compound; space group; case; method; remark; ¹⁴N Fermi contact hyperfine constant [MHz]; dipolar hyperfine coupling T of ¹⁴N (A∥ = A_iso + 2T) [MHz]
wurtzite AlN; P63mc; Ca on Al's site next to Sc on Al's site, charge +1, spin 1, about Cs symmetry, nucleus: N with 4 Al at 1.85 to 1.90 Å, 2.8 Å from the atom with the most spin, mean of 2 alike; r2SCAN on HSE06 geometries; in a test radical the isotropic part was over 25% off the all-electron value; 2.19; 1.80